Compound, Symmetry, Case, Theory, Remark, Result
TbYCuInC, Pmmm, 3 + 3 superlattice, HSE12s, -, computed band gap 0.00 eV
Ta4ReWCr2, Pmm2, -, TM, doubtful: it includes the strain energy of another functional's geometry, formation energy -0.13 eV/atom
Ba2Co3Rh3Pb4, P6/mmm, 2/2 SL, PBEsol, -, volume 20.7 Å³/atom
MoS2, R-3m, -, LDA, -, computed band gap 0.00 eV
W6SnPb, F4_132, 2/2 SL, PBEsol, -, volume 16.7 Å³/atom
MgZnPN3, Cm, 1/1 SL, PBEsol, -, volume 10.6 Å³/atom
SrGeN, P4/nmm, -, vdW-DF3-opt1, -, volume 18.2 Å³/atom
CaCdP, C2/m, -, PBEsol, -, hole mass (harmonic mean over directions) 0.623 m_e; shear modulus (Hill average) 29.54 GPa; Young's modulus (Hill average) 75.49 GPa; highest zone-centre vibration of the computed cell 279.9 cm⁻¹; median energy of the optical transitions 3.135 eV; Poisson's ratio (Hill average) 0.278